When CaCu2P4 [I4/mmm] is calculated with HSE06, the calculated band gap is 0.00 eV.